First-principles data

HSE06 predicts that Re substituting for Al (ReAl) in aluminum antimonide has a PL band width W(300 K) for hole capture by the -1 state of 0.24 eV. DD-RSH-CAM predicts that Re substituting for Al (ReAl) in Al₇BN₈ in Cm (chemically ordered alloy, 4b site, 4 N neighbors, mean bond length 1.90 Å) has a PL band width W(300 K) for hole capture by the +1 state of 0.72 eV. DD-RSH-CAM predicts that vanadium (V, which isn't a vacancy) on In's site in InAl3P4 in P-43m (an ordered alloy) (remark: this method missed its lab check on levels) has a PL band width W(300 K) for hole capture by the -1 state of 0.29 eV. HSE06 gives Sr substituting for Al (SrAl) in ordered Sc₀.₁₂₅Al₀.₈₇₅N in Cm (ordered compound, not a random alloy, Wyckoff site 2a, 4 × N at d_avg = 1.91 Å) (remark: not checked against measurements) a 300 K emission peak width (FWHM) for capture of a CBM electron by the 0 charge state of 0.58 eV. HSE06 gives Bi substituting for Te (BiTe) in cadmium telluride (remark: not checked against measurements) a 300 K emission peak width (FWHM) for capture of a CBM electron by the 0 charge state of 0.31 eV. HSE06 predicts that Rh substituting for Be (RhBe) in wurtzite beryllium oxide has a PL band width W(300 K) for hole capture by the -1 state of 0.79 eV. HSE06 predicts that Li substituting for Al (LiAl) in ordered In₀.₂₅Al₀.₇₅As in P4̄3m (chemically ordered alloy) (remark: may be too deep; not converged with the cell's size) has a 300 K emission peak width (FWHM) for capture of a CBM electron by the -1 charge state of 0.32 eV. HSE06 predicts that Sc substituting for Y (ScY) in rhombohedral yttrium oxyfluoride in R3̄m (remark: a charge may not be stable; the carriers may be the host's own) has a PL band width W(300 K) for hole capture by the -1 state of 0.72 eV. HSE06 gives Pd substituting for In (PdIn) in ordered In₀.₅Al₀.₅P in P4̄m2 a 300 K emission peak width (FWHM) for capture of a CBM electron by the 0 charge state of 0.25 eV. DD-RSH-CAM gives Br on Sb's site in zinc-blende GaSb in F-43m (remark: an unsure finite-size correction) a PL band width W(300 K) for hole capture by the +1 state of 0.20 eV. HSE06 gives Re on Hf's site in 1T-HfS2 in P-3m1 a PL band width W(300 K) for hole capture by the -1 state of 0.34 eV. DD-RSH-CAM predicts that Li substituting for Al (LiAl) in ordered Ga₀.₂₅Al₀.₇₅P in P4̄3m (chemically ordered alloy) has a 300 K emission peak width (FWHM) for capture of a CBM electron by the -1 charge state of 0.37 eV. HSE06 predicts that As on Zn's site in zinc-blende ZnS in F-43m has a PL band width W(300 K) for hole capture by the 0 state of 0.51 eV. DD-RSH-CAM predicts that Ti substituting for Al (TiAl) in ordered AlSb₀.₅As₀.₅ in P4̄m2 (chemically ordered alloy) (remark: this method missed its lab check on levels) has a PL band width W(300 K) for hole capture by the -1 state of 0.21 eV. DD-RSH-CAM predicts that K at an interstitial site (Kᵢ) in fluorite ceria (remark: a lower state may be missing; this method missed its lab check on levels) has a PL band width W(300 K) for hole capture by the 0 state of 0.65 eV. DD-RSH-CAM gives As on Zn's site in MgZn3Se4 in P-43m (an ordered alloy) a PL band width W(300 K) for hole capture by the 0 state of 0.55 eV.